First-principles data

4H-SiC, substitutional Ga impurity at the Si site paired with a C vacancy (Ga_Si–V_C), 4H polytype, charge 0, spin 1/2, on the hexagonal site of Si and the quasi-cubic site of C, about Cs symmetry, nucleus: C with 4 Si at 1.87 to 1.89 Å, 4.88 Å from the atom with the most spin, mean of 2 alike / PBEsol on HSE06 geometries / ¹³C isotropic hyperfine parameter a_iso 22.8 MHz / axial component b of the carbon-13 hyperfine tensor (A∥ = a + 2b) 2.69 MHz / net spin within the atom's Voronoi cell 0.032 electrons
cubic diamond (C), substitutional Co atom (Co_C), charge -1, spin 1, about C3v symmetry, nucleus: C with 4 C at 1.52 to 1.56 Å, 2.49 Å from the atom with the most spin, mean of 3 alike / DFT-HSE06 / ¹³C isotropic hyperfine parameter a_iso -4.77 MHz / axial component b of the carbon-13 hyperfine tensor (A∥ = a + 2b) 0.72 MHz / net spin within the atom's Voronoi cell -0.004 electrons / s-projected spin magnetization within the atom's PAW sphere -0.001 electrons / p-orbital spin population in the atom's PAW sphere -0.006 electrons